IrGaAl4 (I4_1/amd) / HSE / electronic density of states near the Fermi level (within about 0.4 eV) 0.286 states/eV per atom
In2VO5(001) surface (Cmcm), 15.4 Å film / GGA-PBEsol / electronic density of states near the Fermi level (within about 0.2 eV) 0.214 states/eV per atom / DOS spin polarization near E_F 91.66 % / largest single-site spin moment (m_max) 1.050 Bohr magnetons
Zr4InC2S (P-6m2), neutral Zr vacancy (site 1 of 2), 32-atom cell, from the pure elements / HSE (remark: doubtful: it includes the strain energy of another functional's geometry) / E_form 5.05 eV
Mg4ScSe5(100) surface (I4/mmm), 5.8 Å film / PET-MAD-S 1.6 (machine-learned potential) / surface energy 0.99 J/m2
ZrS3 (P21/m), sheet, 1 layer / MS-PBEl / ionization potential (IP) 6.08 eV
TaNiCu(11-20) surface (P-6m2), 4.1 Å film / r²SCAN / surface energy 2.33 J/m2
calcium oxide (CaO), O-site Ge, 1 in 27 / r²SCAN (remark: doubtful) / largest single-site spin moment (m_max) 0.850 Bohr magnetons
In3Ga3Se4Te2 (Cm), isolated sheet, 2 layers / HSE06@PBE / calculated VBM–CBM gap 1.67 eV
Hf4SeS (P-6m2) / GGA-PBEsol / electronic density of states near the Fermi level (within about 0.4 eV) 0.470 states/eV per atom
PtNi3Ge4 (Pm) / r²SCAN+rVV10 / heat of formation -0.33 eV/atom
InAl7As7Sb (Cm), As-site Sn (site 1 of 7), 1 in 21 / r²SCAN+SOC (remark: doubtful: it includes the strain energy of another functional's geometry) / energy of substitution 2.58 eV
BaHfAs2 (C2/m) / r²SCAN / calculated VBM–CBM gap 0.00 eV
Mg6ZnIn2 (P-62m) / GGA-PBEsol / electronic density of states near the Fermi level (within about 0.4 eV) 0.393 states/eV per atom
AgTl2CrCl6 (C2/m), Mg substituting for Tl, 1 in 8 / GGA-PBEsol / net spin magnetisation per cell 13 Bohr magnetons / largest single-site spin moment (m_max) 2.981 Bohr magnetons
CaCuAs(110) surface (I4_1md), 7.2 Å film / r²SCAN / EA 3.48 eV
Mg3Y3AgZn2 (P-62m), (10-10) surface, 6.5 Å film / SevenNet-l3i5 (machine-learned potential) / surface energy 0.75 J/m2